DFT results

The reaction [C2H5O]* + Hf(NMe2)4 → NMe2* + [C2H5O]Hf(NMe2)3 (Hf(NMe2)4 = tetrakis(dimethylamido)hafnium) at a full inhibitor layer of ethanol (bound by EtOH + OH* → C2H5O* + H2O; 5.6 per nm²) on native copper oxide modeled as Cu2O(100) with 5.6 bridging OH nm⁻² (supercell area 1.43 nm², p_gas = 10 Pa) was studied in transition-state theory on r2SCAN+rVV10 (remark: not checked against measurements; a higher saddle may lie on the way; from a constrained structure, not a true saddle; in the adsorbed product the ligand only bridges to the surface; with estimated vibrations), where its log k_b (base 10, backward reaction, s⁻¹) at 250 °C equals 8.9.
A Zn atom (bonded to 4 O; 3.95 Å from the defect) at interstitial H (charge -1; as a hydroxyl; nearest metals Zn at 2.5 Å, Ga at 2.9 Å, In at 2.9 Å, Ga at 2.9 Å and In at 3.0 Å) in a-InGaZnO (In:Ga:Zn = 3:1:2) was studied in LAK on r2SCAN geometries (remark: such values missed their lab check; a learned potential made the glass; it may ionize in a larger cell; metals trap two of the electrons, and in HSE06 such forms are almost never as stable as charge +1; the sign means little, as η is near 1), where its ⁶⁷Zn quadrupole coupling constant (C_Q) equals 13.9 MHz.